Calculated properties

We ran SevenNet-l3i5 (machine-learned potential) on SrAl2HfO6 (I-42m) and found that its lowest optical phonon at the zone centre (negative if imaginary) is -211.5 cm⁻¹.
We ran optB88-vdW on OsSi (Pm-3m) ([110], [001] shear strain component = +3%) and found that its lowest optical phonon at the zone centre (negative if imaginary) is 177.6 cm⁻¹.
When MgAgZn2 (Fm-3m) is calculated with DFT-PBEsol, the lowest optical phonon at the zone centre (negative if imaginary) is 124.3 cm⁻¹.
We ran DFT (LDA) on ScGaAlInO6 (R3) (uniaxial [0001] strain of +0.75%) and found that its lowest optical phonon at the zone centre (negative if imaginary) is 153.1 cm⁻¹.
We ran MACE-MPA-0 (machine-learned potential) on HfGeO4 (P4/nbm) and found that its lowest optical phonon at the zone centre (negative if imaginary) is 115.7 cm⁻¹.
We ran MACE-MPA-0+D3(BJ) (machine-learned potential) on Sr2TiPbO6 (Fm-3m) and found that its lowest optical phonon at the zone centre (negative if imaginary) is -174.0 cm⁻¹.
When ordered Cd0.5Hg0.5S0.25Te0.75 (Pm) is calculated with DFT-PBEsol, the lowest optical phonon at the zone centre (negative if imaginary) is 21.35 cm⁻¹.
When GeBi3SbSe7 (P3m1) is calculated with DFT (LDA), the lowest optical phonon at the zone centre (negative if imaginary) is 19.27 cm⁻¹.
When Nb7MoN8 (Pmm2) is calculated with MACE-MPA-0 (machine-learned potential), the lowest optical phonon at the zone centre (negative if imaginary) is 94.85 cm⁻¹.
We ran DFT-PBEsol on ordered W0.5Mo0.5O3 (P4mm) and found that its lowest optical phonon at the zone centre (negative if imaginary) is -129.1 cm⁻¹.
We ran DFT (LDA) on GeBiSbS4 (R3m) and found that its lowest optical phonon at the zone centre (negative if imaginary) is 52.71 cm⁻¹.
We ran PET-MAD-S 1.6 (machine-learned potential) on rock salt LiCl (uniaxial [111] strain of +2%) and found that its lowest optical phonon at the zone centre (negative if imaginary) is 180.4 cm⁻¹.
When HfAg (P4/nmm) is calculated with DFT-r2SCAN, the lowest optical phonon at the zone centre (negative if imaginary) is 119.1 cm⁻¹.
We ran DFT (LDA) on TaNb2C3 (Immm) (-2% biaxial strain in the (001) plane) and found that its lowest optical phonon at the zone centre (negative if imaginary) is 145.5 cm⁻¹.
When a sheet of V2Cl3Br3 is calculated with DFT-PBE, the lowest optical phonon at the zone centre (negative if imaginary) is 68.07 cm⁻¹.
We ran DFT-PBEsol on WNi (P4/mmm) (-3.6% isotropic strain within the (001) plane) and found that its lowest optical phonon at the zone centre (negative if imaginary) is 176.7 cm⁻¹.
We ran PET-MAD-S 1.6 (machine-learned potential) on Ti4AgCu3 (Amm2) and found that its lowest optical phonon at the zone centre (negative if imaginary) is 89.07 cm⁻¹.
When Mg2ZrSnS6 (R3) is calculated with PET-OMat-S (machine-learned potential), the lowest optical phonon at the zone centre (negative if imaginary) is 70.94 cm⁻¹.
When Li2BaMgP2O8 (P-3m1) is calculated with SevenNet-0+D3(BJ) (machine-learned potential), the lowest optical phonon at the zone centre (negative if imaginary) is -188.0 cm⁻¹.
When fluorite-type CoSi2 (Fm-3m) (uniaxial [110] strain of +3%) is calculated with MACE-MPA-0 (machine-learned potential), the lowest optical phonon at the zone centre (negative if imaginary) is 286.5 cm⁻¹.
We ran vdW-DF-cx on 2H-Au and found that its lowest optical phonon at the zone centre (negative if imaginary) is 47.28 cm⁻¹.
We ran SevenNet-0 (machine-learned potential) on Na3Cl2Br (I4/mmm) (+3% isotropic strain within the (110) plane) and found that its lowest optical phonon at the zone centre (negative if imaginary) is 54.15 cm⁻¹.
We ran DFT-PBEsol on GaN (+1% isotropic strain within the (0001) plane) and found that its lowest optical phonon at the zone centre (negative if imaginary) is 139.5 cm⁻¹, its mean electronic relative permittivity is 5.930 and its long-wavelength refractive index (mean over directions) is 2.435. When unstrained GaN (P63mc) is measured, the electronic permittivity is 5.35. When unstrained GaN (wurtzite, P63mc) is measured, the refractive index is 2.29 (at 1240 nm).
We ran PET-OMAD-S (machine-learned potential) on Sn8SiC (Imm2) and found that its lowest optical phonon at the zone centre (negative if imaginary) is 18.49 cm⁻¹.
When GeSb2S4 (R3m) (at 6 gigapascals) is calculated with rVV10, the lowest optical phonon at the zone centre (negative if imaginary) is 57.92 cm⁻¹.
We ran DFT (LDA) on L10 MnGa and found that its lowest optical phonon at the zone centre (negative if imaginary) is 197.6 cm⁻¹.
We ran MACE-MPA-0 (machine-learned potential) on Zn2InAl3O8 (Cm) and found that its lowest optical phonon at the zone centre (negative if imaginary) is 96.92 cm⁻¹.
We ran PET-MAD-S 1.6 (machine-learned potential) on NbTiMo2 (Fm-3m) and found that its lowest optical phonon at the zone centre (negative if imaginary) is 151.6 cm⁻¹.
We ran MACE-MPA-0 (machine-learned potential) on HfNbO4 (P21/c) and found that its lowest optical phonon at the zone centre (negative if imaginary) is 35.60 cm⁻¹.
When AgCuAl6 (P4/mmm) is calculated with EAM (force field), the lowest optical phonon at the zone centre (negative if imaginary) is 90.40 cm⁻¹.
When hexagonal-diamond Ge (P63/mmc) is calculated with DFT-PBEsol, the lowest optical phonon at the zone centre (negative if imaginary) is 41.02 cm⁻¹.
We ran PET-MAD-S 1.6 (machine-learned potential) on LiMgAuSn (F-43m) and found that its lowest optical phonon at the zone centre (negative if imaginary) is 104.6 cm⁻¹.